First-principles data

rev-vdW-DF2 run on Si₂ adsorbed at the (011) face of IrSi with Si termination (axis convention b < a < c) finished: shortest Si-Ir distance (adsorbate Si, surface Ir) = 2.35 angstrom, shortest adsorbate-surface Si-Si bond length = 2.76 angstrom, Si–Si bond length in the adsorbate = 2.50 angstrom
rev-vdW-DF2 run on SiSiSi_ads on iridium (211) (remark: an adsorbate's atoms are at most weakly bonded to each other) finished: shortest Si-Ir distance (adsorbate Si, surface Ir) = 2.39 angstrom, Si–Si bond length in the adsorbate = 2.89 angstrom